[DFT-r2SCAN] La2Pd2Pb intermetallic (P4/mbm): density = 9.17 g/cm³, energy above competing phases = -40 meV/atom, cohesive energy = 4.68 eV/atom, states at Fermi level = 0.54 per eV per atom
[HSE (25% exact exchange in Si, 33% in Ge) defect energies in mass action] Ga-doped Ge with a doping level of 10^19.75 cm⁻³ and a growth temperature of 900 °C (remark: an upper limit): log10 of the compensating charge per cm³ = 12